r2SCAN+rVV10 gives orthorhombic CH3N2ORb (Pbca, No. 61) a B/G of 2.04, a longitudinal sound velocity of 3.99 km s⁻¹, a v_t of 2.17 km s⁻¹, an average speed of sound of 2.42 km s⁻¹, a θ_Debye of 322 K and a glass limit of κ_lat of 0.93 W/(m K).

DFT (r2SCAN) gives trigonal FePd2 (P-3m1, No. 164) a perceptual lightness L* of 82, an a* of 2, a CIE b* of 0.00 and a chroma (C*_ab) of 2.

r2SCAN+rVV10 predicts that orthorhombic Cs2BeHfSe4 (Fddd, No. 70) has an average volume per atom of 33.7 Å^3/atom.

r2SCAN+rVV10 gives triclinic C20H20N2O8 (P-1, No. 2) a hole mass 10° off [111] of 20 m0.

r2SCAN+rVV10 predicts that KYTeS (R3m) has an average volume per atom of 29.9 Å^3/atom.

r2SCAN shifted to the HSE06 gap gives Sn2B2O5 (P1) a refractive index at 589 nm in a direction 30° from the b axis of 2.13, a refractive index at 589 nm at 47° to the c axis of 2.14 and a RI at 589 nm (vibration direction 47° from a) of 2.16.

DFT (r2SCAN) gives the 121Sb Mössbauer spectrum of Heusler Co2MnSb (Fm-3m) a Sb IS vs. InSb of 3.89 mm/s and a Sb Mössbauer quadrupole coupling constant e²qQ of 0.00 mm/s.

DFT (r2SCAN) gives cubic CaYZn2 (Fm-3m, No. 225) a stiffness matrix element C11 of 82.2 GPa, a stiffness matrix element C12 of 36.2 GPa and a stiffness matrix element C44 of 44.8 GPa.

DFT (r2SCAN) gives tetragonal ScTi3Rh12 (P4/mmm, No. 123) an average Bader volume of Sc of 9.2 Å³, an average Bader volume of Ti of 8.9 Å³ and an average Bader volume of Rh of 15.9 Å³.

r2SCAN+rVV10 gives PbCd5Cl12 (C2/m) a Pb 6s orbital occupancy per atom of 2.0, a centroid of the occupied Pb 6s PDOS (E_VBM = 0) of -5.78 eV, a Pb 6p orbital occupancy per atom of 1.3, a Cd 4d orbital occupancy per atom of 10, a centroid of the occupied Cd 4d PDOS (E_VBM = 0) of -7.04 eV and a Cl 3p orbital occupancy per atom of 5.6.

DFT (r2SCAN) predicts that monoclinic SrIn(PO4)2 (C2/m, No. 12) has a shear modulus μ of 33.1 GPa, an E of 84.0 GPa, a transverse contraction ratio of 0.27, a crystallographic density D_x of 3.94 g/cm³, a bulk modulus of 53.2 GPa and a universal anisotropy factor A_U of 1.0.

DFT (r2SCAN) predicts that tetragonal MgCu5Zn2 (P4/mmm, No. 123) has an average Bader volume of Mg of 5.3 Å³, an average Bader volume of Cu of 13.9 Å³ and an average Bader volume of Zn of 13.6 Å³.

DFT (r2SCAN) predicts that tetragonal Sr2Rh3CuGa4 (P-4m2, No. 115) has a Rh 4d orbital occupancy per atom of 8.5, an occupied Rh 4d band center relative to the Fermi level of -2.36 eV, a Cu 3d orbital occupancy per atom of 9.7, an occupied Cu 3d band center relative to the Fermi level of -3.34 eV, a Ga 4s orbital occupancy per atom of 1.3 and an occupied Ga 4s band center relative to the Fermi level of -6.70 eV.

DFT (r2SCAN) gives tetragonal ZnPtTaO6 (P4_2nm, No. 102) an avg. Bader charge (Zn) of 1.44 e, an avg. Bader charge (Pt) of 1.90 e, an avg. Bader charge (Ta) of 3.03 e and an avg. Bader charge (O) of -1.06 e.

DFT (r2SCAN) predicts that orthorhombic LaYFe10 (Pmmm, No. 47) has an avg. Bader charge (La) of 1.35 e, an avg. Bader charge (Y) of 1.67 e and an avg. Bader charge (Fe) of -0.30 e.

DFT (r2SCAN) predicts that C15 NbCo2 (Fd-3m, No. 227) has a Nb local moment of 0.29 μ_B and a Co local moment of 1.60 μ_B.

r2SCAN + SOC predicts that triclinic C15H15NO4 (P-1, No. 2) has a band gap E_g including spin-orbit coupling (r2SCAN) of 1.56 eV.

r2SCAN+U gives monoclinic NpTaO4 (P2/c, No. 13) a distance to the convex hull of 0.0 meV atom⁻¹ and a crystallographic density D_x of 9.94 g/cm³.

DFT (r2SCAN) gives Mn3As2 (Cmc21) (remark: metallic, and in good metals electrons carry most of the heat) a B/G of 1.84, a longitudinal sound velocity of 4.13 km s⁻¹, a v_t of 2.32 km s⁻¹, an average speed of sound of 2.58 km s⁻¹, a θ_Debye of 297 K and a glass limit of κ_lat of 0.73 W/(m K).

DFT (r2SCAN) predicts that rhombohedral BiMgSc2O6 (R3, No. 146) has a stiffness matrix element C11 of 266 GPa, a stiffness matrix element C12 of 125 GPa, a stiffness matrix element C13 of 96.5 GPa, a stiffness matrix element C33 of 208 GPa, a stiffness matrix element C44 of 72.3 GPa and a stiffness matrix element C14 of 5.5 GPa.

DFT (r2SCAN) predicts that tetragonal Pt6InGe (P4/mmm, No. 123) has an interband ε_2 at 0.5 eV of 10, an interband ε_2 at 0.75 eV of 19, an interband ε_2 at 1 eV of 27, an interband ε_2 at 1.25 eV of 31, an interband ε_2 at 1.5 eV of 38 and an interband ε_2 at 2 eV of 37.

DFT (r2SCAN) gives tetragonal MnNi2Cu (I-4m2, No. 119) an orbital-resolved DOS at E_F for Mn 3d (eV⁻¹ per Mn atom) of 0.35, an orbital-resolved DOS at E_F for Ni 3d (eV⁻¹ per Ni atom) of 1.19 and an orbital-resolved DOS at E_F for Cu 3d (eV⁻¹ per Cu atom) of 0.15.

r2SCAN shifted to the HSE06 gap gives tetragonal Na4ZrMo4O16 (I4_1/a, No. 88) a direct absorption edge (α = 1 μm⁻¹) of 5.18 eV, a computed absorption onset relative to the band gap of 0.07 eV, a direct absorption edge (α = 10 μm⁻¹) of 5.33 eV, a direct optical absorption coefficient α at λ = 589 nm of 0.00 per μm and an ideal solar cell efficiency for a 0.5 μm thick absorber with direct absorption only of 0.0 %.

DFT (r2SCAN) gives monoclinic CuCoS4 (P2_1/c, No. 14) a magnetic moment of 0.07 μB per atom.